Simulation summary

V(NEtMe)4 adsorbed on α-cristobalite SiO2(101) with 4.9 single silanols per nm², coverage 0.61 per nm², intact; r2SCAN+rVV10 (remark: this method missed its lab check); adsorption energy (negative if bound) -1.08 eV
InGaZnO₄ in the amorphous phase, O atom (bonded to 1 In, 1 Ga and 2 Zn; 3.40 Å from the defect) at interstitial H (charge +1; as a hydroxyl; nearest metals Zn at 2.3 Å, Zn at 2.3 Å, Zn at 2.6 Å, Zn at 2.6 Å and In at 2.8 Å); r2SCAN (remark: such values missed their lab check; a learned potential made the glass); ¹⁷O quadrupolar coupling constant C_Q 1.90 MHz; asymmetry parameter η of the electric field gradient tensor 0.56